| Formula | Space group | Theory | Result |
|---|---|---|---|
| CaLa4Te5 | I4/mmm | r2SCAN+rVV10 | Fermi-level density of states g(E_F) in the presence of SOC 0.60 per eV per atom |
| Cs2YThS4 | P2/m | r2SCAN+rVV10 | Fermi-level density of states g(E_F) in the presence of SOC 0.42 per eV per atom |
| LaTiTaIr2 | I-4m2 | r2SCAN meta-GGA | Fermi-level density of states g(E_F) in the presence of SOC 0.59 per eV per atom; atomization energy per atom with SOC 6.56 eV atom⁻¹ |
| Mg2PtSn2 | C2/m | r2SCAN meta-GGA | Fermi-level density of states g(E_F) in the presence of SOC 0.34 per eV per atom |
| LaYPd4Sn2 | R-3m | r2SCAN meta-GGA | Fermi-level density of states g(E_F) in the presence of SOC 0.55 per eV per atom |
| Hf2VCr3 | R-3m | r2SCAN meta-GGA | Fermi-level density of states g(E_F) in the presence of SOC 0.75 per eV per atom; atomization energy per atom with SOC 4.47 eV atom⁻¹ |
| Y2NiSn4 | Amm2 | r2SCAN meta-GGA | Fermi-level density of states g(E_F) in the presence of SOC 0.37 per eV per atom |
| La6IrAg2 | P2_1/c | r2SCAN meta-GGA | Fermi-level density of states g(E_F) in the presence of SOC 1.08 per eV per atom |
| Sr8Bi2Sb3 | Cmmm | r2SCAN+rVV10 | Fermi-level density of states g(E_F) in the presence of SOC 0.25 per eV per atom |
| Sr2AuZn4Al3 | P-4m2 | r2SCAN meta-GGA | Fermi-level density of states g(E_F) in the presence of SOC 0.50 per eV per atom |
| Fr2CrI4 | I4/mmm | r2SCAN+U+rVV10 | Fermi-level density of states g(E_F) in the presence of SOC 0.11 per eV per atom |
| K5Pu3O12 | P-62m | r2SCAN meta-GGA | Fermi-level density of states g(E_F) in the presence of SOC 0.27 per eV per atom |
| Fe3GaSn2 | P6/mmm | r2SCAN meta-GGA | Fermi-level density of states g(E_F) in the presence of SOC 0.31 per eV per atom |
| Li4AuTl3 | P4/mmm | r2SCAN meta-GGA | Fermi-level density of states g(E_F) in the presence of SOC 0.32 per eV per atom |
| MnRh2Pt8 | C2/m | r2SCAN meta-GGA | Fermi-level density of states g(E_F) in the presence of SOC 1.29 per eV per atom; atomization energy per atom with SOC 5.17 eV atom⁻¹ |
| Ca2Rh3Ir2B4 | Fmmm | r2SCAN meta-GGA | Fermi-level density of states g(E_F) in the presence of SOC 0.38 per eV per atom; atomization energy per atom with SOC 5.89 eV atom⁻¹ |
| Nb4VW3 | Pmmm | r2SCAN meta-GGA | Fermi-level density of states g(E_F) in the presence of SOC 0.82 per eV per atom; atomization energy per atom with SOC 6.61 eV atom⁻¹ |
| La2AgBi | P4/mmm | r2SCAN+rVV10 | Fermi-level density of states g(E_F) in the presence of SOC 0.62 per eV per atom |
| AgCu2SnSe4 | I-42m | r2SCAN meta-GGA | Fermi-level density of states g(E_F) in the presence of SOC 0.58 per eV per atom |
| AgTe | C2/m | r2SCAN+rVV10 | Fermi-level density of states g(E_F) in the presence of SOC 0.32 per eV per atom |
| Mg3Pt7 | C2/m | r2SCAN meta-GGA | Fermi-level density of states g(E_F) in the presence of SOC 0.61 per eV per atom; atomization energy per atom with SOC 4.75 eV atom⁻¹ |
| Hf3Ni2Si3 | Cmcm | r2SCAN meta-GGA | Fermi-level density of states g(E_F) in the presence of SOC 0.41 per eV per atom; atomization energy per atom with SOC 6.05 eV atom⁻¹ |
| Bi2MnSbO8 | Cmmm | r2SCAN+U | Fermi-level density of states g(E_F) in the presence of SOC 0.19 per eV per atom |
| SrAu3Ga3 | Pmmn | r2SCAN meta-GGA | Fermi-level density of states g(E_F) in the presence of SOC 0.34 per eV per atom |
| Na2SrBiF8 | Pmmm | r2SCAN meta-GGA | Fermi-level density of states g(E_F) in the presence of SOC 0.20 per eV per atom |
| BiMnO3 (bismuth manganite) | Cc | r2SCAN+U | Fermi-level density of states g(E_F) in the presence of SOC 0.07 per eV per atom |
| Sc5Si2Sb | I4/mcm | r2SCAN meta-GGA | Fermi-level density of states g(E_F) in the presence of SOC 0.73 per eV per atom |
| Rb2PtI5 | Cmmm | r2SCAN+rVV10 | Fermi-level density of states g(E_F) in the presence of SOC 0.09 per eV per atom |
| Ca2CrPt4Ge3 | P-4m2 | r2SCAN meta-GGA | Fermi-level density of states g(E_F) in the presence of SOC 0.50 per eV per atom |
| InGaTe | P3m1 | r2SCAN+rVV10 | Fermi-level density of states g(E_F) in the presence of SOC 0.29 per eV per atom |
| Zr6Pb2O | P4/mnc | r2SCAN meta-GGA | Fermi-level density of states g(E_F) in the presence of SOC 0.56 per eV per atom |
| PuCu2P2 | P-3m1 | r2SCAN meta-GGA | Fermi-level density of states g(E_F) in the presence of SOC 0.85 per eV per atom |